formula; space group; functional; formation energy [eV/atom]
In2Sn2S5; C2/m, monoclinic; r2SCAN+rVV10; -0.51
Mg14MnVO16; P4/mmm, tetragonal; r2SCAN+U; -2.91
LaNi4Pd8; I4/mmm; r2SCAN; -0.25
ordered BaPt3As0.5P0.5; R-3m, rhombohedral; r2SCAN; -0.80
Na2UPuS4; P2/m; r2SCAN; -1.86
Tl3Sc3PaSe8; R-3m; r2SCAN+rVV10; -1.47
BaRhSbF; P4/nmm; r2SCAN; -2.08
Pd5AuAs2; Immm, orthorhombic; r2SCAN; -0.29
Fr2KHoCl6; Fm-3m, cubic; r2SCAN+rVV10; -2.53
Mg5AgIn; P4/mmm, tetragonal; r2SCAN; -0.06
PdVS2; R-3m, rhombohedral; r2SCAN; -0.79
Ru2PdPt9; P4/mmm; r2SCAN; 0.01